Computed values

[r2SCAN+rVV10] (10-10)-oriented HfSe2 surface (space group P-3m1, trigonal), 1T polytype, 16.2 Å slab relaxed in a 1×1 surface cell, cleaved between atomic planes 1.08 Å apart, Se-terminated on both sides (remark: may be a surface state): E_vac − E_HOMO = 6.35 eV